First-principles data

Within r2SCAN with HSE06 band edges, a Tb atom occupying a Cu lattice site in monoclinic CuSi2P3 (space group Cc, no. 9) (growth conditions most conducive to defect formation) (remark: further charges may be stable) is found to have a defect formation energy ΔH$_{D}$,q (q = +2, E$_{F}$ = E$_{V}$) of 2.50 eV, a defect formation energy ΔH$_{D}$,q (q = +1, E$_{F}$ = E$_{V}$) of 3.19 eV and a defect formation energy ΔH$_{D}$,q (q = 0, E$_{F}$ = E$_{V}$) of 4.12 eV.
I incorporated on the S sublattice (IS) in molybdenite (MoS$_{2}$) (space group No. 194) (under the most favorable growth conditions for the defect) was studied in r2SCAN+rVV10 with HSE06 band edges, where its defect formation energy ΔH$_{D}$,q (q = +1, E$_{F}$ = E$_{V}$) equals 1.12 eV, its defect formation energy ΔH$_{D}$,q (q = 0, E$_{F}$ = E$_{V}$) equals 2.16 eV and its defect formation energy ΔH$_{D}$,q (q = -1, E$_{F}$ = E$_{V}$) equals 3.51 eV.
Zr incorporated on the Nd sublattice (ZrNd) in NdCuS$_{2}$ (neodymium copper sulfide) (space group No. 14) (under the most favorable growth conditions for the defect) was studied in r2SCAN with HSE06 band edges (remark: further charges may be stable), where its defect formation energy ΔH$_{D}$,q (q = +1, E$_{F}$ = E$_{V}$) equals -0.20 eV and its defect formation energy ΔH$_{D}$,q (q = -1, E$_{F}$ = E$_{V}$) equals 3.72 eV.
Within r2SCAN with HSE06 band edges, Sn incorporated on the Bi sublattice (SnBi) in beta-BiNbO$_{4}$ (Wyckoff 2i, x = 0.22, y = 0.17, z = 0.13, growth conditions giving the defect its lowest formation energy) is found to have a defect formation energy ΔH$_{D}$,q (q = +1, E$_{F}$ = E$_{V}$) of -1.62 eV, a defect formation energy ΔH$_{D}$,q (q = 0, E$_{F}$ = E$_{V}$) of 1.33 eV and a defect formation energy ΔH$_{D}$,q (q = -1, E$_{F}$ = E$_{V}$) of 3.41 eV.